DFT results

Compound, System, Functional, Remark, Result
aqueous-phase scission of the germanium–silicon bond in Ge(SiH3)2(OH)-SiH3 (a molecular model for SiGe) by the F⁻ ion, "3 further explicit waters, etchant at 1 mol/L, associative path", ωB97M-V/C-PCM//B3LYP-D4, this method missed its lab check; ωB97M-V's barriers for Ge and SiGe are far above those from measured etch rates, Gibbs free energy of activation ΔG‡ at 25 °C for the greatest climb from the reactants or any previously reached minimum 136.0 kJ/mol; log10 of the Eyring rate constant per bond (s⁻¹) at 25 °C and 1 M etchant -11.0
Ga-Sb bond oxidation in an aqueous medium with H2O2 as the oxidizing agent (GaSb represented by a GaCl2(H2O)-SbH2 cluster), "3 further explicit waters, etchant at 1 mol/L, an alternative to the lowest path found, one-step oxidation", r2SCAN-D4/SMD//B3LYP-D4, "this method missed its lab check; the metal has fewer neighbors than in many solids, so may react far more easily than its film; the metal may hold too few waters; ωB97M-V's barriers on metals are below measured ones", Gibbs free energy of activation ΔG‡ at 25 °C for the greatest climb from the reactants or any previously reached minimum 40.1 kJ/mol
the aqueous oxidation of the Ge-Si bond of Ge(SiH3)(OH)2-SiH3 (a cluster model of SiGe) by H2O2, "1 further explicit water, etchant at 1 mol/L, multistep oxidation", DLPNO-CCSD(T)/CBS//B3LYP-D4 plus ωB97M-V/SMD solvation, this method missed its lab check; ωB97M-V's barriers for Ge and SiGe are far above those from measured etch rates, Gibbs free energy of activation ΔG‡ at 25 °C for the greatest climb from the reactants or any previously reached minimum 106.4 kJ/mol; log10 of the Eyring rate constant per bond (s⁻¹) at 25 °C and 1 M etchant -5.8
"acidic Hf–O hydrolysis (cluster: Hf(OH)3-OHf(OH)3, model for: HfO2, etchant: aq. H3O⁺)", "no further explicit waters, etchant at 1 mol/L, hydrolysis", ωB97M-V/C-PCM//B3LYP-D4, "this method missed its lab check; the metal has fewer neighbors than in many solids, so may react far more easily than its film; the metal may hold too few waters; with so few waters the separated reactants lie too high, so the etchant seems too reactive; ωB97M-V's barriers on metals are below measured ones; forms with a further bridge, which can be much lower, were left out", Gibbs free energy of activation ΔG‡ at 25 °C for the greatest climb from the reactants or any previously reached minimum 107.8 kJ/mol; log10 of the Eyring rate constant per bond (s⁻¹) at 25 °C and 1 M etchant -6.1
aqueous oxidation of the Si-H bond of Si(SiH3)(NH2)(OH)-H (a cluster model of silicon with nitrogen) by HO2⁻, "3 further explicit waters, etchant at 1 mol/L, multistep oxidation", ωB97M-V/SMD//B3LYP-D4, "this method missed its lab check; probably overstates the barrier, as another protonated group would leave first; probably too high, as this functional overestimates saddles with a long O-O bond", "ΔG‡ at 25 °C (maximum rise in G from the reactants or any prior on- or off-path minimum) 58.6 kJ/mol; log10 of the Eyring rate constant per bond (s⁻¹) at 25 °C and 1 M etchant 2.5; log k2 (Eyring, per bond, k2 in M⁻¹ s⁻¹, 25 °C, infinite dilution) 3.9"
"Si-O bond breaking by H2O, with assistance from HF, in the water-solvated Si(OSiH3)(OH)2-OSiH3 cluster model of SiO2", "3 further explicit waters, etchant at 1 mol/L, associative path", ωB97M-V/C-PCM//B3LYP-D4, this method missed its lab check, Gibbs free energy of activation ΔG‡ at 25 °C for the greatest climb from the reactants or any previously reached minimum 98.1 kJ/mol; log10 of the Eyring rate constant per bond (s⁻¹) at 25 °C and 1 M etchant -4.4
peracetic acid oxidation of the Ge-H bond of the germanium model cluster GeH(GeH3)F-H in water, "3 further explicit waters, etchant at 1 mol/L, multistep oxidation", ωB97M-V/SMD//B3LYP-D4, "this method missed its lab check; B3LYP-D4 and ωB97M-V disagree, so the saddle may be misplaced; probably too high, as this functional overestimates saddles with a long O-O bond; ωB97M-V's barriers for Ge and SiGe are far above those from measured etch rates", "Gibbs free energy of activation ΔG‡ at 25 °C for the greatest climb from the reactants or any previously reached minimum 133.4 kJ/mol; log10 of the Eyring rate constant per bond (s⁻¹) at 25 °C and 1 M etchant -10.6; log k2 (Eyring, per bond, k2 in M⁻¹ s⁻¹, 25 °C, infinite dilution) -10.6"
Si–N bond-breaking reaction between HF2⁻ and a cluster mimicking silicon nitride (Si(NH2)F2-N(SiH3)2) under aqueous conditions, "3 further explicit waters, etchant at 1 mol/L, an alternative to the lowest path found, associative path", ωB97M-V/SMD//B3LYP-D4, this method missed its lab check; ωB97M-V's Si-N barriers are far below those from measured etch rates, Gibbs free energy of activation ΔG‡ at 25 °C for the greatest climb from the reactants or any previously reached minimum 73.7 kJ/mol
scission of the germanium–oxygen bond in Ge(OH)3-OSi(OH)3 (a molecular model for the oxide of SiGe) by HCl in water, "3 further explicit waters, etchant at 1 mol/L, its parts already together, an alternative to the lowest path found, associative path", LC-ωPBE-D3(BJ)/SMD//B3LYP-D4, this method missed its lab check, Gibbs free energy of activation ΔG‡ at 25 °C for the greatest climb from the reactants or any previously reached minimum 32.0 kJ/mol
aqueous-phase Ta–O bond scission by HF + H3O⁺ in the Ta2O5 model cluster TaO(OH)2-OTaO(OH)2, "3 further explicit waters, etchant at 1 mol/L, its parts already together, an alternative to the lowest path found, a path on which the metal first binds the new group", r2SCAN-D4/SMD//B3LYP-D4, "this method missed its lab check; the metal has fewer neighbors than in many solids, so may react far more easily than its film; the metal may hold too few waters; ωB97M-V's barriers on metals are below measured ones; forms with a further bridge, which can be much lower, were left out", Gibbs free energy of activation ΔG‡ at 25 °C for the greatest climb from the reactants or any previously reached minimum 72.3 kJ/mol
aqueous hydrolysis of the Si-N bond of Si(NH2)3-N(SiH3)2 (Si3N4 cluster model) assisted by ethylenediamine (EDA), "3 further explicit waters, etchant at 1 mol/L, associative path", ωB97M-V/SMD//B3LYP-D4, "this method missed its lab check; probably overstates the barrier, as another protonated group would leave first; ωB97M-V's Si-N barriers are far below those from measured etch rates", "ΔG‡ at 25 °C (maximum rise in G from the reactants or any prior on- or off-path minimum) 88.8 kJ/mol; log10 of the Eyring rate constant per bond (s⁻¹) at 25 °C and 1 M etchant -2.8; log k2 (Eyring, per bond, k2 in M⁻¹ s⁻¹, 25 °C, infinite dilution) -1.1"
"Zn-O bond cleavage in Zn(OH)(H2O)2-OZn(OH)(H2O)2 (a cluster model for In, Ga, Zn or Sn oxides such as IGZO or ITO) by H2PO4⁻ in aqueous solution", "3 further explicit waters, etchant at 1 mol/L, a path on which the metal first binds the new group", r2SCAN-D4/SMD//B3LYP-D4, "this method missed its lab check; the metal has fewer neighbors than in many solids, so may react far more easily than its film; the metal may hold too few waters; ωB97M-V's barriers on metals are below measured ones; forms with a further bridge, which can be much lower, were left out", Gibbs free energy of activation ΔG‡ at 25 °C for the greatest climb from the reactants or any previously reached minimum 27.1 kJ/mol; log10 of the Eyring rate constant per bond (s⁻¹) at 25 °C and 1 M etchant 8.0